DFT results

Ti4N (space group Cmmm); optB86b-vdW; computed VBM–CBM gap 0.0 eV
tetragonal Hf2Co2In (space group No. 127); MS-PBEl (remark: doubtful: it includes the strain energy of another functional's geometry); heat of formation -0.4 eV/atom
orthorhombic Sr2PtZn7 (space group No. 21), Au_Zn (site 4 of 5), 1 in every 21 substituted; vdW-DF2 (remark: doubtful: it includes the strain energy of another functional's geometry); substitution energy E_sub -0.7 eV
cubic NbCo4Cu (space group No. 216); r²SCAN+rVV10; density of states N(E) averaged over approximately EF ± 0.4 eV 0.965 states/eV per atom; spin polarization around the Fermi energy -48.67 %; largest local magnetic moment (spin contribution) 1.661 μB
CaPb2O2Cl2, V_Cl^{×} in a sheet, 35-atom host supercell; HSE06 (remark: doubtful); ionization energy 4.0 eV
L12 Co3Pd(111) slab, 8.3 Å slab; v2-sregTM; net spin moment 1.5 μB per atom
TiNiSb (space group F-43m), (110) surface, 8.3 Å film; vdW-DF-C09; work function φ 4.2 eV
tetragonal Rh2AgSi(110) slab (space group No. 123), 8.1 Å slab; r²SCAN+SOC (remark: doubtful: it includes the strain energy of another functional's geometry); surface energy per unit area 1.7 J/m²
tetragonal ordered Ba1.5Ca0.5Mg (space group No. 123); r²SCAN+SOC; density of states N(E) averaged over approximately EF ± 0.2 eV 1.059 states/eV per atom
hexagonal ZrAuIn (space group No. 194), V_In^{×}, 36-site supercell, all Δμ = 0 relative to the elemental phases; r²SCAN+SOC; defect formation energy 0.8 eV
monoclinic TiV6Mn2 (space group No. 12); MACE-MPA-0 (machine-learned potential); bulk elastic modulus 183 GPa
Y3FeAl3Sn2 (space group P-62m), (10-10) surface, 12.4 Å film; PBEsol; computed VBM–CBM gap 0.0 eV
BaCa2MgSn2O8 (space group P-3); HSE06; heat of formation -2.3 eV/atom
monoclinic Ca2ScCu9(100) slab (space group No. 12), 12.2 Å slab; r²SCAN; surface energy per unit area 1.1 J/m²
tetragonal VNi14Ge (space group No. 123), v_Ni^{×} (site 3 of 5), 32-atom host supercell; PBEsol; density of states N(E) averaged over approximately EF ± 0.4 eV 1.395 states/eV per atom; spin polarization around the Fermi energy -31.53 %; total spin magnetic moment of the cell 7.992 μB; largest local magnetic moment (spin contribution) 0.639 μB
monoclinic Zr4Ir4Si3Ge (space group No. 6); r²SCAN; average bond length from Ge to its 9 closest atoms 2.695 Å; average bond length from Si to its 9 closest atoms 2.659 Å